When the (010) face of Sr-Ca-Au-Zn compound SrCaAuZn (Amm2, no. 38) (6.5-Å-thick slab) is calculated with r²SCAN, the work function is 3.15 eV. We ran r²SCAN+SOC on the (010) face of Hf-Ga compound Hf₅Ga (Cmmm, no. 65) (19.6-Å-thick slab) and found that its work function is 4.15 eV. We ran r²SCAN on the (100) face of Th-Zn compound ThZn₄ (I4/mmm, no. 139) (8.4-Å-thick slab) and found that its work function is 3.96 eV. We ran r²SCAN on the (110) surface of Hf6N5 (C2/m) (9.1 Å film) and found that its work function is 3.60 eV. We ran r²SCAN on the (110) surface of Ta2VFe (Fm-3m) (8.7 Å film) and found that its work function is 4.65 eV. When the (001) face of ScSnTe (scandium tin telluride) (P4/nmm, no. 129) (8.8-Å-thick slab) is calculated with HSE06, the work function is 5.47 eV. We ran r²SCAN+SOC on the (001) face of Ca-Ir compound Ca₄Ir (I4₁/amd, no. 141) (8.1-Å-thick slab) and found that its work function is 2.73 eV. We ran optB88-vdW on a slab model of the (0001) surface of Sc₆Sn₂O (scandium tin oxide) (around 10 Å in thickness, indices relative to the ordered structure's axes) and found that its work function is 4.05 eV.